First-principles data

formula  symmetry  system  theory  remark  result
isolated system of one neutral palladium atom and one neutral tellurium atom  -  most stable electronic state found, plus sign indicates excess positive charge on the Te side  scalar-relativistic r²SCAN  -  dipole moment (0.35 Å apart) -2.68 D; dipole moment (0.4 Å apart) -2.69 D; dipole moment (0.45 Å apart) -3.08 D; dipole moment (0.5 Å apart) -3.65 D; dipole moment (0.6 Å apart) 2.17 D; dipole moment (0.7 Å apart) 1.45 D
reaction Zr(N(CH3)2)(Cp)* → Zr(N(CH3)2)* + (Cp)* on Si-terminated ZrSi2(021) (axes c < a < b)  -  -  rev-vdW-DF2  this method puts whole depositions too far uphill  reaction energy (each species adsorbed separately) 1.09 eV
Ru(CO)$_4$ adsorbed on the C$_2$H$_5$-precovered Al-terminated RuAl(100) surface (3.7 C$_2$H$_5$/nm²)  -  slab area 1.07 × 10⁻¹⁴ cm² per cell  rev-vdW-DF2  this method missed its lab check on clean surfaces; it may split as it lands  adsorption energy (negative if bound) -2.33 eV; change in adsorption energy from the clean surface (positive if weaker) 0.74 eV
silicon  -  N interstitial defect, charge -1, C2 symmetry, local vibrational mode: the highest of 2, an asymmetric Si-N-Si stretch  RPBE at r²SCAN's lattice  -  harmonic wavenumber (64-site cell, one k-point) 1123 cm-1
B_Al–Sc_Al complex at a (10$\bar{1}$0)-oriented 180° domain wall in wurtzite-phase AlN  -  inversion domain boundary of zigzag IDB* type, charge state 0, defect occupying (0.333, 0.667, 0) and (-0.667, -0.333, 0) in paraelectric-cell coordinates, wall area per defect 93 Å², wall advancing as a flat plane  HSE06 on r²SCAN+rVV10 geometries  not checked against measurements  highest overall climb for the wall to pass the defect (easier direction) 3.271 eV; highest overall climb for the wall to pass the defect (harder direction) 3.271 eV; barrier for the same area of wall without the defect 3.071 eV
hexagonal Li$_2$Pt  No. 191  -  TASK  not checked against measurements; the lattice has imaginary phonons at 295 K in one or more functionals  Fermi surface area summed over both spins 22.6 Å⁻²; mean Fermi velocity 10.8 ×10⁵ m/s; density of states at the Fermi level 0.191 states/(eV atom)
Bi adatom on free-standing O-doped 1H-TaS$_2$ monolayer (one upper-face S replaced by O)  -  -  rev-vdW-DF2  not checked against measurements  barrier to pass through the sheet from where it lands (from above) 4.88 eV; barrier to pass through the sheet from where it lands (from below) 4.96 eV
intermediate in the aqueous cleavage of the Si-N bond of Si(NHSiH3)3-NH2 (a cluster model of silicon nitride) by water (helped by F⁻)  -  3 further explicit waters, etchant at 1 mol/L, associative path; at this point: adduct  B3LYP-D4/C-PCM  -  Si-N distance (bond to the leaving group) 2.153 Å; Si-O distance (new bond) 1.680 Å; angle between the new bond and the bond to the leaving group 85 degrees
bixbyite In2O3  Ia-3  Ca on In's site, charge 0, spin 1/2, on the In site with 6 O at a mean 2.18 Å, about C1 symmetry, nucleus: Ca with 6 O at 2.27 to 2.42 Å, part of the defect, 2.42 Å from the atom with the most spin  PBEsol on HSE06 geometries  a lower, rearranged state exists; the isotropic part lacks core polarization  isotropic ⁴³Ca hyperfine coupling a 1.55 MHz; axial ⁴³Ca hyperfine coupling b (A∥ = a + 2b) -0.17 MHz
gaseous CoI(CO)  -  name: carbonyliodocobalt  r²SCAN-D4//ωB97X-D3(BJ)  not checked against measurements; the double hybrid and the other functionals disagree  vertical ionization energy 8.55 eV
wurtzite ZnO doped with 8.33% Ca on the cation sites  -  (0001) film, in-plane biaxial strain +1%, a single quasi-random Zn$_{44}$Ca$_4$O$_{48}$ configuration  DFT (r2SCAN)  not checked against measurements  electromechanical coupling kt² 14.7 %
aqueous-phase In–O bond scission via O-attack of NH$_2$OH on the In$_2$O$_3$ model cluster In(OH)$_2$(H$_2$O)-OIn(OH)$_2$(H$_2$O)  -  with 3 extra explicit water molecules and 1 M etchant, route where the new group first attaches to the metal  ωB97M-V/C-PCM//B3LYP-D4  this method missed its lab check; in ωB97M-V/SMD it lies below a neighboring minimum, so is no barrier from that side; includes the metal's uptake of water; the metal may hold too few waters; forms with a further bridge, which can be much lower, were left out  Gibbs energy of the second transition state relative to the separated reactants (H transfer, 25 °C) -59.4 kJ/mol